{"compound": "CMn3Pd", "space_group": "Pm-3m, #221", "method": "r²SCAN", "net moment [μB per atom]": 0.00}
{"compound": "molybdenum(II) oxide (MoO)", "space_group": "I4132, #214", "method": "r²SCAN", "net moment [μB per atom]": 0.00}